Simulation summary

[r²SCAN] Li3Pd4Sb in I4/mmm: interband contribution to ε2 at 0.5 eV = 40, interband contribution to ε2 at 0.75 eV = 41, interband contribution to ε2 at 1 eV = 27, interband contribution to ε2 at 1.25 eV = 18, interband contribution to ε2 at 1.5 eV = 17, interband contribution to ε2 at 2 eV = 14